DFT results

r²SCAN gives a neutral P vacancy (VP) in orthorhombic WP (supercell of 32 atoms) a DOS within ~0.4 eV of EF of 0.486 states/eV per atom.
GGA-PBE predicts that a (001) film of ScSb (about 12 Å thick) has a lattice constant a of 4.156 Å, an average nearest-neighbor distance of 2.904 Å and an out-of-plane distance between the outermost atoms of 9.152 Å.